Simulation summary

Calculations on an In atom (neighbours O at 1.98, 2.03, 2.09 and 2.21 Å; nearest metal Zn at 2.91 Å; 2.33 Å from the defect) at an O vacancy (charge +1; the missing O was bonded to 2 In and 1 Ga; nearest metals Ga at 1.7 Å, In at 2.0 Å, In at 2.3 Å, Ga at 3.3 Å and Zn at 3.8 Å) in InGaZnO4 (amorphous, low density, 4.75 g/cm³) with HSE06 on r2SCAN geometries (remark: a learned potential made the glass; this form is never the stable one in HSE06) yield a s-like net spin within the atom's PAW radius of 0.003 electrons, a p-projected spin density integrated over the atomic PAW sphere of 0.001 electrons and a d-projected spin population within the atomic PAW sphere of 0.003 electrons.